Computed values

| Compound | System | Method | Remark | Result |
|---|---|---|---|---|
| InGaZnO4 in a low-density amorphous state at 5.53 g/cm³ | Ga atom (bonded to 4 O; 3.53 Å from the defect) at an O vacancy holding one H (charge +1; as H on metal; the missing O was bonded to 1 In and 2 Ga; nearest metals Ga at 1.7 Å, In at 2.2 Å, Ga at 2.5 Å, Zn at 3.0 Å and Ga at 3.5 Å) | LAK on r2SCAN geometries | such values missed their lab check; a learned potential made the glass | ⁷¹Ga C_Q 12.2 MHz |
| amorphous Ga2O3 | Ga atom (bonded to 5 O at 1.87 to 2.06 Å), defect-free, quenched sample 1 | HSE06 on r2SCAN geometries | such values missed their lab check; a learned potential made the glass | ⁷¹Ga C_Q -11.4 MHz |
| amorphous phase of In-Ga-Zn-O with 1:4:1 cation stoichiometry | Ga atom (with a share of the trapped electrons; neighbours O at 1.85, 1.85 and 1.97 Å; nearest metal Ga at 2.51 Å; 1.62 Å from the defect) at an O vacancy (charge 0; the missing O was bonded to 3 Ga; nearest metals Ga at 1.4 Å, Ga at 1.6 Å, Ga at 2.1 Å, Ga at 2.8 Å and Ga at 3.4 Å) | HSE06 on r2SCAN geometries | such values missed their lab check; a learned potential made the glass | ⁷¹Ga C_Q 26.6 MHz; asymmetry parameter of the nuclear quadrupole interaction 0.69 |
| amorphous In-Ga-O with In:Ga = 2:1 | Ga atom (bonded to 5 O; to 4 O without the defect; 2.37 Å from the defect) at interstitial H (charge +1; as a hydroxyl; nearest metals Ga at 2.4 Å, In at 2.4 Å, Ga at 2.6 Å, Ga at 2.6 Å and In at 2.8 Å) | LAK on r2SCAN geometries | such values missed their lab check; a learned potential made the glass; includes a lasting rearrangement of the glass | ⁷¹Ga C_Q -27.4 MHz |